DFT results

When Ti3SiO8 (Cmmm, No. 65) is calculated with PBEsol (remark: doubtful), the electron effective mass m* is 1.08 m0.

When Y2Sc2AlInN6 (P2/m, No. 10) ((001) in-plane biaxial strain of -4.5%) is calculated with r2SCAN (remark: doubtful), the electron effective mass m* is 0.38 m0.

When Ga2Al2PAs3 (P-4m2, No. 115) is calculated with r²SCAN+D3(BJ)-ATM (remark: doubtful), the electron effective mass m* is 0.33 m0.

We ran GLLB-SC on GeO2 (C2/c, No. 15) and found that its electron effective mass m* is 0.51 m0.

When Ga2AlSbAs2 (Cm, No. 8) ((001) in-plane biaxial strain of -2%) is calculated with LDA, the electron effective mass m* is 0.06 m0.

When KNaCl2 (P-3m1, No. 164) ((0001) in-plane biaxial strain of +1.5%) is calculated with LDA, the electron effective mass m* is 0.40 m0.

When Pb6CdZnSe8 (P2/m, No. 10) is calculated with RPBE, the electron effective mass m* is 0.22 m0.

When Cs2Ge2Cl3Br3 (Cm, No. 8) (at p = 1 GPa) is calculated with PBEsol, the electron effective mass m* is 0.11 m0.

When a sheet of VReS4 (strained -1% along both in-plane axes) is calculated with LDA (VWN), the electron effective mass m* is 0.53 m0.

When Cs2LiIrC6N6 (Fm-3m, No. 225) (ε_biax = +3.6% in the (001) plane, all other strains zero) is calculated with LDA (remark: doubtful), the electron effective mass m* is 1.67 m0.

We ran PBEsol on GaAl5P2Sb4 (Cm) (+4.5% uniaxial strain along [010], other dimensions held) and found that its electron effective mass m* is 0.23 m0.

We ran PBE on GaAl5N6 (P31m, No. 157) and found that its electron effective mass m* is 0.28 m0.

When WMo2S6 (Cm, No. 8) (ε_biax = +3% in the (001) plane, all other strains zero) is calculated with vdW-DF2 (remark: doubtful), the electron effective mass m* is 0.59 m0.

We ran PBEsol on HgZnS2 (P63mc, No. 186) and found that its electron effective mass m* is 0.06 m0.

We ran rev-vdW-DF2 on In2SeS (P-6m2, No. 187) ((0001) in-plane biaxial strain of -2%) and found that its electron effective mass m* is 0.11 m0.

We ran RPBE on TiSiC2 (P63mc, No. 186) and found that its electron effective mass m* is 0.38 m0.

We ran vdW-DF-cx on AgSbCl4 (C2/m, No. 12) ((100) in-plane biaxial strain of +3%) (remark: doubtful) and found that its electron effective mass m* is 0.85 m0.

When KHfPBr2 (P-6m2, No. 187) is calculated with PBE, the electron effective mass m* is 1.18 m0.

When RbBSe3 (P21/c, No. 14) (ε_biax = +1.6% in the (100) plane, all other strains zero) is calculated with r2SCAN, the electron effective mass m* is 1.02 m0.

When Ba2TiSnO6 (Pmm2, No. 25) (+0.8% uniaxial deformation along [001]) is calculated with r2SCAN, the electron effective mass m* is 0.39 m0.

We ran PBEsol on a sheet of CsF and found that its electron effective mass m* is 0.82 m0.

When zinc-blende TiC (F-43m) is calculated with PBEsol, the electron effective mass m* is 0.51 m0.

When Sc3AlO6 (Cm, No. 8) is calculated with PBEsol, the electron effective mass m* is 1.43 m0.

We ran LDA on Ga3AlP4 (P3m1) (+1% uniaxial strain along [0001]) and found that its electron effective mass m* is 0.28 m0.

When MgZn4Se5 (R3m, No. 160) (lattice fixed to that of CdZn4Se5) is calculated with LAK, the electron effective mass m* is 0.16 m0.

We ran r2SCAN on PbZrO3 (Amm2) (+1.6% biaxial strain in the (001) plane, other dimensions held) and found that its electron effective mass m* is 0.36 m0.

When CsLiH2O2 (Pm, No. 6) is calculated with PBEsol, the electron effective mass m* is 0.51 m0.

When Mg4CdZnAs4 (Pm, No. 6) ((100) in-plane biaxial strain of -0.5%) is calculated with PBEsol (remark: doubtful: the k-points may have missed a band edge, or a crossing of bands), the electron effective mass m* is 0.06 m0.

When CsRbBiTlCl6 (F-43m, No. 216) is calculated with PBEsol, the electron effective mass m* is 0.26 m0.

When pyrochlore Y2Mn2O7 is calculated with PBEsol, the electron effective mass m* is 0.85 m0.

We ran AM05 on TaVO5 (P21/m, No. 11) (remark: doubtful) and found that its electron effective mass m* is 2.76 m0.

When Mg3PAs (Pmm2, No. 25) is calculated with r²SCAN+D3(BJ), the electron effective mass m* is 0.36 m0.